DFT results

CaMgH<sub>4</sub> (space group P2<sub>1</sub>/m) by PBE => shortest distance between two atoms 1.908 Å
Ta<sub>2</sub>WMo<sub>2</sub> (space group C2/m) by PBEsol => shortest distance between two atoms 2.728 Å
Sn<sub>2</sub>Ge<sub>2</sub>SeTe<sub>3</sub> (space group Cm) by PBE => shortest distance between two atoms 2.851 Å
ScCu<sub>2</sub>AlO<sub>4</sub> (space group C2/m) by PBEsol => shortest distance between two atoms 1.833 Å
Co4HfZrSi4 (space group C2/m) by PBE => shortest distance between two atoms 2.237 Å
PtPd (space group C2/m) by PBE => shortest distance between two atoms 2.771 Å
RuNiSi<sub>4</sub> (space group C2/m) by PBE => shortest distance between two atoms 2.297 Å
AgAl<sub>5</sub> (space group P2/m) by LDA => shortest distance between two atoms 2.773 Å
MgIn<sub>2</sub>Sb (space group Cm) by PBEsol => shortest distance between two atoms 2.925 Å
Ba3Zn2As4 (space group C2/m) by PBE => shortest distance between two atoms 2.512 Å
Si<sub>5</sub>C<sub>3</sub>Ge<sub>2</sub> (space group C2) by PBEsol => shortest distance between two atoms 1.924 Å
ordered CdSe<sub>0.4</sub>Te<sub>0.6</sub> (space group Cm) by PBE => shortest distance between two atoms 2.691 Å
YNbO4 (space group P2/c) by r2SCAN => shortest distance between two atoms 1.858 Å
NiAgCu<sub>2</sub> (space group P2<sub>1</sub>/m) by PBEsol => shortest distance between two atoms 2.460 Å
(010)-oriented GaAlS<sub>3</sub> surface (space group Cc), slab thickness = 9.6 Å by r2SCAN (remark: doubtful) => shortest distance between two atoms 2.185 Å
M-type LuTaO<sub>4</sub> by PBE => shortest distance between two atoms 1.880 Å
In<sub>2</sub>GaAs<sub>2</sub>Sb (space group Cm) by r2SCAN => shortest distance between two atoms 2.456 Å
PtCu2 (space group C2/m) by PBE => shortest distance between two atoms 2.592 Å
khatyrkite (Al<sub>2</sub>Cu), (100) face, slab thickness = 6.1 Å by PBE (remark: doubtful: the k-mesh, or the interpolation on it, may be too coarse) => shortest distance between two atoms 2.420 Å
VMoGe<sub>4</sub> (space group P2<sub>1</sub>/m) by PBE => shortest distance between two atoms 2.530 Å
NbW<sub>3</sub>Ti<sub>2</sub>C<sub>6</sub> (space group C2/m) by PBEsol => shortest distance between two atoms 2.144 Å
SrCaZn4P4 (space group C2/m) by r2SCAN => shortest distance between two atoms 2.416 Å
YSc<sub>5</sub>N<sub>6</sub> (space group C2/m) by PBE => shortest distance between two atoms 2.201 Å
ordered Sc<sub>0.5</sub>In<sub>0.5</sub>N (space group C2/m) by PBE => shortest distance between two atoms 2.248 Å
CoPdGe<sub>2</sub> (space group P2<sub>1</sub>) by PBEsol => shortest distance between two atoms 2.364 Å
TiW4 (space group C2/m) by PBEsol => shortest distance between two atoms 2.703 Å
SrCa<sub>5</sub> (space group C2/m) by PBE => shortest distance between two atoms 3.914 Å
Li3AlGa2O6 (space group C2/m) by PBEsol => shortest distance between two atoms 1.853 Å
(001)-oriented rock salt KH surface, slab thickness = 11.2 Å by PBEsol (remark: doubtful) => shortest distance between two atoms 2.776 Å
thortveitite-type In<sub>2</sub>Ge<sub>2</sub>O<sub>7</sub> (space group C2/m) by PBEsol => shortest distance between two atoms 1.736 Å
Cr<sub>3</sub>Se<sub>4</sub> (space group C2/m) by PBEsol => shortest distance between two atoms 2.464 Å
TaV4 (space group C2/m) by PBE => shortest distance between two atoms 2.527 Å